DFT results

DFT-r2SCAN gives monoclinic ZrCrMn in #6 an E_f of -0.03 eV per atom.
DFT-r2SCAN predicts that hexagonal HfRhGe in #189 has a shear modulus of elasticity of 82 GPa and an E of 216 GPa.